Computed values

At the r²SCAN level, hexagonal MnRu5 (#189) shows a Bader partial charge averaged over Mn sites of 0.67 e and a Bader partial charge averaged over Ru sites of -0.13 e.

According to r²SCAN, tetragonal Sr2Pd4BiSb3 (#115) has a lightness in the CIE L*a*b* color space of 76, a color coordinate a* of 6, a b* of 33 and a CIE 1976 a,b chroma of 33.

At the r2SCAN+rVV10 level, Rb2Sn2BiP (P3m1) shows a Bader partial charge averaged over Rb sites of 0.72 e, a Bader partial charge averaged over Sn sites of 0.13 e, a Bader partial charge averaged over Bi sites of -0.61 e and a Bader partial charge averaged over P sites of -1.09 e.

At the r²SCAN level, monoclinic Y20Sn12C (#10) shows a shortest Y–C bond length of 2.51 Å and a shortest Y–Sn bond length of 3.08 Å.

At the HSE06 level, rhombohedral NaBiPo2 (#166) shows a theoretical bandgap energy of 0.76 eV.

According to r²SCAN, hexagonal YNiP (#194) has a principal EFG component V_zz at the P site of 0.37 ×10²¹ V/m² and an asymmetry parameter η of the P EFG tensor of 0.00.

According to r2SCAN+rVV10, C12H12BIN8Pb (P-1) has a conduction-band mass along the layers of 4.5 m0, an electron effective mass for density of states calculations of 4.9 m0, a CB effective density of states at 300 K of 2.7e+20 cm⁻³, an energy separation between the two lowest conduction bands of 0.08 eV, an effective mass of holes of 4.3 m0 and an in-plane hole mass of 8.5 m0.

At the r2SCAN+rVV10 level, orthorhombic Cs2AgCdCl5 (#36) shows a conduction-band effective mass of 0.48 m0.

At the r²SCAN level, triclinic SrCuCr2O8 (#2) shows a m_e* at 2° from b of 4.7 m0 and an electron effective mass at 7° from the normal to the bc plane of 41 m0.

According to r²SCAN, tetragonal MgCdGa4S8 (#81) has a conduction-band effective mass of 0.27 m0.

According to r2SCAN+rVV10, C18H20MnN4O8 (P-1) has an elastic stiffness C11 of 26.5 GPa, an elastic stiffness C12 of 15.4 GPa, an elastic stiffness C13 of 24.5 GPa, an elastic stiffness C22 of 20.7 GPa, an elastic stiffness C23 of 16.7 GPa and an elastic stiffness C33 of 86.6 GPa.

According to r²SCAN, tetragonal La2Ni4SbAs3 (#115) has an electronic DOS at the Fermi energy of 0.44 per eV per atom.

According to r²SCAN, hexagonal Hf6GaSb2 (#189) has a Fermi-level DOS including spin-orbit effects of 0.29 per eV per atom.

According to r²SCAN, tetragonal NbMoNi14 (#123) has a theoretical bandgap energy of 0.00 eV.

At the r2SCAN+rVV10 level, triclinic HoPSeS3 (#2) shows an electron effective mass along a direction 24° from [100] of 0.52 m0, a m_e* at 21° from the (010) plane normal of 0.77 m0 and an effective electron mass at 24° to the c direction of 2.5 m0.

According to r²SCAN, rhombohedral AgAl7 (#166) has a Bader partial charge averaged over Ag sites of -0.59 e and a Bader partial charge averaged over Al sites of 0.08 e.

At the r²SCAN level, tetragonal Sc2IrPt3Ge4 (#115) shows a Sc-3d N(E_F) per eV per Sc atom of 1.08, a Pt-5d N(E_F) per eV per Pt atom of 0.22, an Ir-5d N(E_F) per eV per Ir atom of 0.38, a Ge-4s N(E_F) per eV per Ge atom of 0.062 and a Ge-4p N(E_F) per eV per Ge atom of 0.32.

At the r²SCAN level, orthorhombic La3Ir2Zn3 (#63) shows an interband contribution to ε_2 at 0.5 eV of 83, an interband contribution to ε_2 at 0.75 eV of 47, an interband contribution to ε_2 at 1 eV of 32, an interband contribution to ε_2 at 1.25 eV of 26, an interband contribution to ε_2 at 1.5 eV of 22 and an interband contribution to ε_2 at 2 eV of 20.

According to r2SCAN+rVV10, orthorhombic Na5SrBr7 (#63) has a principal EFG component V_zz at the Sr site of 3.82 ×10²¹ V/m², an asymmetry parameter η of the Sr EFG tensor of 0.80, an absolute value of eQV_zz/h at the strontium nucleus of 28.2 MHz and a highest Sr NQR frequency of 4.44 MHz.

At the r²SCAN level, NaTiVS3 (Cmcm) shows a formation enthalpy of -1.35 eV atom⁻¹.

At the r2SCAN+rVV10 level, triclinic C16H28Co2N2O22P4 (#2) shows a conduction-band effective mass of 6.60 m0.

According to r²SCAN, orthorhombic Pd5PtIn6 (#65) has a Pd-4d N(E_F) per eV per Pd atom of 0.18, a Pt-5d N(E_F) per eV per Pt atom of 0.24, an In-5s N(E_F) per eV per In atom of 0.074 and an In-5p N(E_F) per eV per In atom of 0.26.

According to r2SCAN+rVV10, rhombohedral Ba2RhZn (#160) has an electronic DOS at the Fermi energy of 0.74 per eV per atom.

According to r²SCAN, hexagonal ZrZn5 (#191) has a Zr 4d orbital occupancy per atom of 3.7, a centroid of the occupied Zr 4d PDOS (E_F = 0) of -1.78 eV, a Zn 3d orbital occupancy per atom of 10 and a centroid of the occupied Zn 3d PDOS (E_F = 0) of -7.85 eV.

At the r²SCAN level, ErTm5N6 (C2/m) shows a hole effective mass along [010] of 0.48 m0 and a hole mass transverse to that direction of 0.47 m0.

At the r²SCAN level, V6NiAs (Pm-3) shows an optical absorption per unit volume of a small spherical particle in water between 400 and 700 nm of 11 μm²/μm³ and an optical absorption per unit volume of a small spherical particle in water between 700 and 1350 nm of 2.6 μm²/μm³.

At the r²SCAN level, tetragonal Y2ScPd (#123) shows an electronic DOS at the Fermi energy of 0.77 per eV per atom.

According to r²SCAN, Rh3Bi2S2 (C2/m) has an elastic stiffness C11 of 136 GPa, an elastic stiffness C12 of 59.1 GPa, an elastic stiffness C13 of 39.4 GPa, an elastic stiffness C22 of 114 GPa, an elastic stiffness C23 of 51.8 GPa and an elastic stiffness C33 of 92.5 GPa.

According to r²SCAN, monoclinic HfPd2Au2 (#12) has a formation enthalpy of -0.61 eV atom⁻¹.

At the r²SCAN level, orthorhombic MgHfO3 (#63) shows an energy above the convex hull of 201 meV per atom, an atomisation energy per atom of 6.59 eV atom⁻¹, a density of 7.09 g/cm³ and a ΔH_f (incl. SOC) of -3.268 eV atom⁻¹.

According to r2SCAN+rVV10 shifted to the HSE06 gap, triclinic C7H7Cl2NO2S (#2) has a direct-transition absorption onset at α = 1 × 10⁴ cm⁻¹ of 4.80 eV, a theoretical absorption onset energy minus bandgap of 0.21 eV, a direct-transition absorption onset at α = 10 × 10⁴ cm⁻¹ of 4.94 eV, an absorption coefficient at 589 nm from direct transitions of 0.00 per μm and an ideal solar cell efficiency for a 0.5 μm thick absorber with direct absorption only of 0.0 %.

At the r2SCAN+rVV10 level, rhombohedral Bi2SbAs (#160) shows a Sb 5p orbital occupancy per atom of 3.3, a centroid of the occupied Sb 5p PDOS (E_F = 0) of -2.61 eV, an As 4s orbital occupancy per atom of 1.8, a centroid of the occupied As 4s PDOS (E_F = 0) of -10.85 eV, an As 4p orbital occupancy per atom of 3.5 and a centroid of the occupied As 4p PDOS (E_F = 0) of -3.11 eV.